[r2SCAN meta-GGA] hydrogen interstitial defect in a-Sn-Zn-O, Sn/Zn = 1/1, 155-atom sample no. 4, Fermi level at the conduction band minimum, against ½H2 (remark: a learned potential made the glass; not checked against measurements): defect formation energy at the lowest-energy site, q = +1 = -1.45 eV, formation energy at the energetically preferred site for net charge -1, taking only the hydride form for the -1 state = 0.94 eV, formation energy of a hydroxyl with two nearby trapped electrons at the most stable site in charge state -1 = 0.10 eV
[G0W0@ωB97X-D3(BJ)//ωB97X-D3(BJ)] gaseous IrI(CO)2, name: dicarbonyliodoiridium (remark: not checked against measurements): E_B of occupied level 1 (numbered from the HOMO, degenerate levels grouped) = 9.2 eV, E_B of occupied level 2 (numbered from the HOMO, degenerate levels grouped) = 9.3 eV, E_B of occupied level 3 (numbered from the HOMO, degenerate levels grouped) = 10.2 eV, E_B of occupied level 4 (numbered from the HOMO, degenerate levels grouped) = 10.3 eV, E_B of occupied level 5 (numbered from the HOMO, degenerate levels grouped) = 10.4 eV, E_B of occupied level 6 (numbered from the HOMO, degenerate levels grouped) = 11.2 eV
[rev-vdW-DF2//r2SCAN+rVV10] α-cristobalite SiO2(101) surface with 4.9 single silanol groups/nm², reaction O-H* + SiHMe(OEt)2 → O-SiHMe(OEt)* + EtOH (first ligand exchange), 1.63 nm² cell (remark: not checked against measurements): reactant adsorption energy (negative if bound) = -0.99 eV, energy of reaction ΔE_r (reactants and products both separated) = -0.55 eV, E_rxn at the preferred site among those considered (non-interacting reactants to non-interacting products) = -0.63 eV, relative energy of the adsorbed product state before desorption (separated reactants = 0) = -0.97 eV, gaseous product desorption energy = 0.42 eV
[HSE06 at r2SCAN's lattice] C-type scandium(III) oxide, vacancy–N defect pair (V_Sc–N_O), charge +1, C1 symmetry: mean N–O distance (defect N to 2 O neighbours) = 1.355 angstrom
[HSE06 hybrid DFT] HfZrO4 in Pc, Si on Hf's site next to interstitial H, polar orthorhombic phase, Hf and Zr in alternate (001) planes, charge 0, spin 1/2, about C1 symmetry, nucleus: Hf with 7 O at 2.09 to 2.28 Å, 3.17 Å from the atom with the most spin (remark: this charge is never the stable one): N↑ − N↓ in the atom's Voronoi cell = 0.003 electrons, d-projected spin magnetization within the atom's PAW sphere = 0.003 electrons
[r2SCAN on HSE06 geometries] m-hafnium dioxide, Sc–Sc defect pair (Sc_Hf–Sc_Hf), charge -1, spin 1/2, about C1 symmetry, nucleus: Hf with 7 O at 2.04 to 2.23 Å, 2.21 Å from the atom with the most spin (remark: this charge is never the stable one; the isotropic part lacks core polarization): ¹⁷⁷Hf Fermi contact hyperfine interaction = -16.2 MHz, ¹⁷⁷Hf anisotropic hyperfine parameter b (A∥ = a + 2b) = -0.65 MHz
[ωB97X-D3(BJ)] reactant complex of the gas-phase oxidative addition Rh(Me-amd)(CO)2 + HBr → RhH(Me-amd)Br(CO)2, singlet; Me-amd: N,N'-dimethylacetamidinate: entropy relative to the separated reactants at 298 K and 1 bar = -140.4 J/(mol K), total Hirshfeld charge of the reactant 1 fragment = 0.12 e
[ωB97X-D3(BJ)] intermediate of the gas-phase silylation Ta(N(CH3)2)5 + SiH2Cl2 → Ta(N(CH3)2)4(SiHCl2) + HN(CH3)2, singlet, whose only reacting bonds are the old Ta-N and the new H-N: entropy relative to the separated reactants at 298 K and 1 bar = -193.0 J/(mol K), Ta···Cl separation in the additional bonding contact between the reactants = 2.69 angstrom, Mayer bond order of the extra tantalum–chlorine bond connecting the two reactant fragments = 0.56, total Hirshfeld charge of the reactant 1 fragment = 0.32 e
[binary-encounter-Bethe (BEB) theory on G0W0 levels//ωB97X-D3(BJ)] gaseous VH4, name: vanadium tetrahydride (remark: not checked against measurements): Maxwellian-averaged ionization rate coefficient at an electron temperature of 2 eV = 1.5e-16 m³/s, Maxwellian-averaged ionization rate coefficient at an electron temperature of 3 eV = 1.4e-15 m³/s, Maxwellian-averaged ionization rate coefficient at an electron temperature of 5 eV = 9.3e-15 m³/s, Maxwellian-averaged ionization rate coefficient at an electron temperature of 10 eV = 4.6e-14 m³/s
[PBE0-D3(BJ)/SMD//B3LYP-D4 with 12 explicit outer waters] anation of aqueous [SnCl2(H2O)] by Cl⁻ to give [SnCl3]⁻ and H2O (remark: the same calculation in ωB97M-V/SMD missed its lab check; the method's mean absolute error on like measurements is 3.3 log units): log K for binding at 25 °C = -1.4
[HSE06 + one-dimensional multiphonon theory] Si (silicon), O–Pt defect pair (O_i–Pt_Si), net spin 0 μB at charge 0 and 1 μB at charge -1 (remark: such values missed their lab check badly, and real capture can be far faster): σ_n(T = 300 K) for direct multiphonon capture of an electron at a defect of charge 0 = 6.8e-16 cm², σ_n(T = 150 K) for direct multiphonon capture of an electron at a defect of charge 0 = 7e-16 cm², σ_n(T = 450 K) for direct multiphonon capture of an electron at a defect of charge 0 = 6e-16 cm², direct multiphonon rate coefficient for electron capture at room temperature into the defect with initial charge q = 0 = 1.4e-08 cm³/s, E_a of the electron capture cross section around 300 K, defect initially in charge state 0 = 0.00 eV
[RPBE//r2SCAN+rVV10] (2×1) Si0.5Ge0.5(100) with one fluorine atom chemisorbed on each atom of the surface dimers, etch step F2(g) → F (on a further Ge and a further Ge) + F (on the site's own Ge), with the surface's Ge-Ge and Ge-F parted, and Ge-F formed (the first reaction of F2 near the Ge-Ge back bond of (*Ge)(*Si)GeF2; once the site has reacted with 1 F2), at a site with one Ge that starts bonded to F at 1.72, F at 1.78, Si at 2.40 and Ge at 2.43 Å, 1.22 nm² cell (remark: not checked against measurements; one random arrangement of the alloy): reactant adsorption energy (negative if bound) = 0.20 eV, relative energy of the product (separated reactants = 0) = -4.46 eV